HSE06@PBE run on Ga4TeSe3 (P3m1), [0001] axis strained by +1%, remaining dimensions unchanged finished: computed band gap = 1.16 eV
GW (G₀W₀@PBE) run on Ga5AlP4As2 (Cm), -4.5% biaxial strain in the (100) plane finished: computed band gap = 1.53 eV
rev-vdW-DF2 run on HfMoS3Te (P3m1), +2% biaxial strain in (0001), no Poisson relaxation finished: computed band gap = 0.00 eV
DFT (PBEsol) run on CrNi3 (R-3m), (0001) plane strained biaxially by -1.2% finished: computed band gap = 0.00 eV
DFT (PBEsol) run on In4SbAs3 (P3m1), +1.6% biaxial strain in the (0001) plane, other dimensions held finished: computed band gap = 0.00 eV
rev-vdW-DF2 run on WMoSe3Te (P3m1) finished: computed band gap = 0.71 eV
HSE03 run on CdSnPbCl6 (P312) finished: computed band gap = 2.44 eV
r2SCAN meta-GGA run on CrPAs (C2/m), +1.5% shear strain between [010] and [001] finished: computed band gap = 0.00 eV